Q: What does r²SCAN give for the pentatungsten trisilicide/c-BN(001) interface?
A: The interfacial energy per unit area (γ_int) is 3.98 J/m².

Q: What does r²SCAN give for the vanadium/germanium(110) interface?
A: The interfacial energy per unit area (γ_int) is 0.17 J/m².

Task: estimate the r²SCAN+rVV10 result for a film of VIr3(110) on In4Sn3O12(100).
Answer: shortest interatomic distance across the interface 1.73 Å and interface dipole Δ -0.43 eV

Task: estimate the r²SCAN+rVV10 result for titanium(0001)/scandium nitride (001) (rock salt structure) (remark: this method failed its lab check).
Answer: interface separation energy 2.37 J/m², W_ad (capped at 2γ_metal) 2.37 J/m² and equilibrium wetting angle θ_eq 91 deg

Q: What does r²SCAN give for the osmium/β-Ga2O3(001) interface?
A: The interfacial energy per unit area (γ_int) is 2.94 J/m².

Q: What does r²SCAN+rVV10 give for rhodium(001)/vanadium monoboride (101) (CrB structure) (remark: this method failed its lab check)?
A: The interface separation energy is 5.28 J/m², the W_ad (capped at 2γ_metal) is 5.28 J/m² and the equilibrium wetting angle θ_eq is 44 deg.

Task: estimate the HSE06 + spin-orbit coupling result for the indium antimonide/cadmium telluride heterojunction on a (110) InSb substrate.
Answer: hole barrier from InSb into CdTe 0.708 eV, theoretical band gap E_g of InSb 0.077 eV and theoretical band gap E_g of CdTe 1.267 eV
As measured, the interface of InSb with CdTe has a valence band offset of 0.87 eV (in size, (100) face, room temperature deposit, not ordered, abrupt interface, soft X-ray photoemission).

Task: estimate the r²SCAN+rVV10 result for gold(111)/alumina(0001) (corundum structure) (remark: this method failed a lab check: a work of adhesion's change between two substrates).
Answer: interface separation energy 0.96 J/m², W_ad (capped at 2γ_metal) 0.96 J/m² and equilibrium wetting angle θ_eq 103 deg
Measurements on Au on Al2O3 find a work of adhesion of 0.53 J/m² (polycrystal, sintered at 1000 C in air).

Task: estimate the HSE06 + spin-orbit coupling result for the In0.1875Al0.625Ga0.1875As0.5P0.5/germanium heterojunction on a (110) Ge substrate (remark: this method failed a lab check: barrier for electrons).
Answer: electron barrier from In0.1875Al0.625Ga0.1875As0.5P0.5 into Ge -0.082 eV

Q: What does r²SCAN+rVV10 give for a film of titanium monoxide (20-1) on indium arsenide (110)?
A: The shortest interatomic distance across the interface is 2.50 Å and the interface dipole Δ is -1.81 eV.

Task: estimate the r²SCAN result for the yttrium antimonide/AlGaSb2(001) interface.
Answer: interfacial energy per unit area (γ_int) 0.51 J/m²

Task: estimate the r²SCAN with HSE06 band edges result for the Zr3In/Cd2SeTe(001) interface (remark: this method failed its lab check).
Answer: Schottky barrier Φ_n -0.34 eV and Schottky barrier Φ_p 1.44 eV